Calculated properties

orthorhombic In₂ScYN₄ (Pmm2, no. 25) by PET-OMat-S (machine-learned potential) (remark: without LO-TO splitting) → highest Γ-point phonon frequency 555 cm^-1